DFT results

r2SCAN run on ordered Cs2Sn0.5Ge0.5I3.5Cl2.5 (P1, triclinic) finished: ρ_calc = 4.075 g cm⁻³, mean nearest-neighbor separation = 2.844 angstrom, a-axis length = 7.914 angstrom, lattice parameter b = 8.033 angstrom, c lattice constant = 13.68 angstrom, nearest-neighbor distance averaged over Cl atoms = 2.398 angstrom
PBE run on Ce3O8Zr (Pm-3m, cubic) finished: ρ_calc = 6.825 g cm⁻³, mean nearest-neighbor separation = 2.287 angstrom, a-axis length = 5.379 angstrom, mean separation ⟨d⟩ between cerium and its 8 closest neighbors = 2.351 angstrom, mean separation ⟨d⟩ between zirconium and its 8 closest neighbors = 2.265 angstrom
PBEsol run on Cu3Ir (Pm-3m) finished: ρ_calc = 13.12 g cm⁻³, mean nearest-neighbor separation = 2.578 angstrom, a-axis length = 3.646 angstrom, mean separation ⟨d⟩ between iridium and its 12 closest neighbors = 2.578 angstrom, mean separation ⟨d⟩ between copper and its 12 closest neighbors = 2.578 angstrom
PBEsol run on NbTa2TiO8 (P-1) finished: ρ_calc = 7.652 g cm⁻³, mean nearest-neighbor separation = 2.005 angstrom, a-axis length = 4.826 angstrom, lattice parameter b = 5.648 angstrom, c lattice constant = 5.651 angstrom, mean separation ⟨d⟩ between titanium and its 6 closest neighbors = 2.011 angstrom
PBE run on In2Ga3AlP6 (C2) finished: ρ_calc = 3.997 g cm⁻³, mean nearest-neighbor separation = 2.419 angstrom, a-axis length = 5.668 angstrom, lattice parameter b = 16.90 angstrom, c lattice constant = 5.652 angstrom, conventional unit cell angle β = 90.01 deg
PBE run on AlIn3P4 (P-43m) finished: ρ_calc = 4.148 g cm⁻³, mean nearest-neighbor separation = 2.468 angstrom, a-axis length = 5.831 angstrom, mean separation ⟨d⟩ between indium and its 4 closest neighbors = 2.566 angstrom, mean separation ⟨d⟩ between aluminum and its 4 closest neighbors = 2.410 angstrom
r2SCAN run on AsBa2Bi3Pd4 (I4mm, tetragonal) finished: ρ_calc = 8.769 g cm⁻³, mean nearest-neighbor separation = 2.832 angstrom, a-axis length = 6.470 angstrom, c lattice constant = 12.69 angstrom, mean separation ⟨d⟩ between arsenic and its 6 closest neighbors = 2.770 angstrom, mean separation ⟨d⟩ between bismuth and its 6 closest neighbors = 2.925 angstrom
PBEsol run on CdNi2O4 (I4_1/a, tetragonal) finished: ρ_calc = 6.473 g cm⁻³, mean nearest-neighbor separation = 1.907 angstrom, a-axis length = 6.056 angstrom, c lattice constant = 8.220 angstrom, mean separation ⟨d⟩ between cadmium and its 4 closest neighbors = 2.133 angstrom
PBEsol run on Bi3Sb (Fm-3m, cubic) finished: ρ_calc = 10.70 g cm⁻³, mean nearest-neighbor separation = 3.355 angstrom, a-axis length = 7.747 angstrom, mean separation ⟨d⟩ between antimony and its 8 closest neighbors = 3.355 angstrom, mean separation ⟨d⟩ between bismuth and its 8 closest neighbors = 3.355 angstrom
PBE run on HfMoSi8TiZr (P2, monoclinic) finished: ρ_calc = 5.854 g cm⁻³, mean nearest-neighbor separation = 2.561 angstrom, a-axis length = 6.069 angstrom, lattice parameter b = 4.903 angstrom, c lattice constant = 6.088 angstrom, conventional unit cell angle β = 92.10 deg
PBEsol run on SrCH2O3Cl (C2/m, monoclinic) finished: ρ_calc = 2.963 g cm⁻³, mean nearest-neighbor separation = 1.430 angstrom, a-axis length = 10.16 angstrom, lattice parameter b = 7.484 angstrom, c lattice constant = 7.229 angstrom, conventional unit cell angle β = 131.0 deg
PBE run on C3Hf4N (Pm-3m, cubic) finished: ρ_calc = 12.87 g cm⁻³, mean nearest-neighbor separation = 2.310 angstrom, a-axis length = 4.619 angstrom, mean separation ⟨d⟩ between nitrogen and its 6 closest neighbors = 2.310 angstrom, mean separation ⟨d⟩ between carbon and its 6 closest neighbors = 2.310 angstrom